DFT results

compound & symmetry & case & theory & result \\
\hline
hexagonal GaHf$_2$O & P6$_3$/mmc, hexagonal & - & PBEsol & calculated electronic band gap 0.00 eV \\
hexagonal Ba$_2$IN & P6$_3$/mmc, hexagonal & pressurized to 0.5 GPa & r2SCAN & calculated E$_g$^dir 1.431 eV \\
Ta3VNb2Ru2 & Fmmm & - & PET-OMAD-S (machine-learned potential) & compression modulus 208 GPa \\
tetragonal AgAuZr$_2$ & P4/mmm, tetragonal & constrained to the Zr$_2$AuZn lattice & HSE06 & near-Fermi-level density of states (DOS, window half-width ≈ 0.2 eV) 0.945 states/eV per atom; average electron speed at the Fermi level 5.267 10⁵ m/s \\
rhombohedral Al$_2$AsIn$_2$P$_3$ & R3m, rhombohedral & under uniaxial strain of -1% in the [0001] direction & r2SCAN & mean atomic volume 23.5 Å³ per atom \\
orthorhombic HfOSc$_2$ & Cmmm, orthorhombic & - & HSE06 & calculated electronic band gap 0.00 eV \\
rhombohedral CdSe$_4$TeZn$_4$ & R3m, rhombohedral & (11-20) biaxial strain, ε = -1.6% & M08-HX & calculated E$_g$^dir 3.211 eV \\
monoclinic Bi$_2$La$_4$PSb & P2/m, monoclinic & - & PBEsol & near-Fermi-level density of states (DOS, window half-width ≈ 0.4 eV) 0.259 states/eV per atom \\